DFT results

rhombohedral Ga<sub>2</sub>Zn<sub>3</sub>Se<sub>6</sub> (No. 146) by AMSET (r²SCAN's bands fitted to HSE06's, with spin-orbit coupling) => AMSET thermopower at 300 K for 10¹⁹ cm⁻³ hole doping 324 μV K⁻¹, 1/τ<sub>POP</sub> (holes, pure crystal, 300 K) 84.0 per ps, ratio of POP to total scattering rate for holes in the pristine crystal at T = 300 K 93 %